Computed values

Calculations on Cd2AsI in R3m with optB88-vdW yield a bulk modulus B of 29 GPa. Calculations on C2 Ta1 V1 in P-6m2 with DFT (PBEsol) (remark: without LO-TO splitting) yield a highest-frequency Γ mode without LO–TO splitting of 686 cm^-1. With DFT (PBEsol), we obtain for Hf1 Nb1 O6 Sr2 in I4/m (biaxial ε_∥ = -2.25%, (100) plane) a volume per atom of 13 Å³/atom. With DFT (LDA), we obtain for Co1 Fe2 Ni1 in P4/mmm (biaxial ε_∥ = -0.5%, (001) plane) a density of states within about 0.2 eV of the Fermi energy of 1.618 states/eV per atom, an average Fermi velocity of 2.107 10⁵ m/s, a spin polarization near the Fermi level of 35.08 %, a maximum site-projected spin moment of 1.713 μB, a strain energy per atom of 0.589 meV per atom and an average in-plane stress (σ_xx + σ_yy)/2 (tensile > 0) of -1.695 GPa. With PET-MAD-S 1.6 (machine-learned potential), we obtain for ordered Cd0.5Zn0.5Cl2 in I-4 (biaxial ε_∥ = -0.5%, (100) plane) a volume per atom of 28 Å³/atom. With HSE06@PBE, we obtain for ordered Mg0.5Zn0.5Se in P63mc (4 GPa) a calculated direct band gap of 3.051 eV. Calculations on diopside (CaMgSi2O6) in C2/c (+1% biaxial strain in the (001) plane) with mBJ yield a calculated energy gap of 7.3 eV. Calculations on O5 Ti1 W1 in Pmn21 with PET-OMAD-S (machine-learned potential) yield a volume per atom of 13 Å³/atom.